DFT results

[r2SCAN] amorphous InGaZnO4 of low density (4.75 g/cm³), O atom (neighbours Ga at 1.86 Å (which has 4 O), Zn at 1.91 Å (3 O), Ga at 2.05 Å (5 O); 2.7 Å from the defect) at interstitial H (charge 0; as H on metal; nearest metals Zn at 1.6 Å, Ga at 3.5 Å, Ga at 4.1 Å, Ga at 4.2 Å and In at 4.4 Å) (remark: a learned potential made the glass; this form is never the stable one in HSE06): net s spin on the atom (in its PAW sphere) = 0.006 electrons, net p spin on the atom (in its PAW sphere) = 0.139 electrons